Calculated properties

β-Ga2O3 in C2/m, interstitial H, charge +1, atom: Ga with 4 O at 1.80 to 1.94 Å, 2.4 Å from the defect / r²SCAN / ground-state Bader charge of Ga: 1.91 e / Δq_Bader(Ga) relative to the pristine bulk: 0.00 e
wurtzite GaN in P63mc, F on N's site next to P on N's site, charge 0 / r²SCAN / Bader charge on a single Ga atom at 3.3 Å from the defect centre: 1.22 e / Bader charge on a single N atom at 3.3 Å from the defect centre: -1.60 e / Bader charge on a single N atom at 3.5 Å from the defect centre: -1.60 e / Bader charge on a single Ga atom at 3.8 Å from the defect centre: 1.43 e / Bader charge on a single N atom at 3.9 Å from the defect centre: -1.61 e / Bader charge on a single N atom at 4.0 Å from the defect centre: -1.61 e
monoclinic IGZO in P2/m, N at the O position neighboring an O vacancy, Ga and Zn ordered in rows, charge +1, on the O site with 2 Ga at 1.88 to 2.15 Å and 2 Zn at 1.97 Å, atom: Ga with 3 O at 1.89 Å and 1 N at 1.90 Å, 1.9 Å from the defect / r²SCAN / ground-state Bader charge of Ga: 1.76 e / Δq_Bader(Ga) relative to the pristine bulk: -0.17 e
gallium arsenide, N in an interstitial position, charge +1, atom: Ga with 1 N at 1.87 Å and 2 As at 2.35 to 2.36 Å, 1.9 Å from the defect / r²SCAN / ground-state Bader charge of Ga: 0.86 e / Δq_Bader(Ga) relative to the pristine bulk: 0.19 e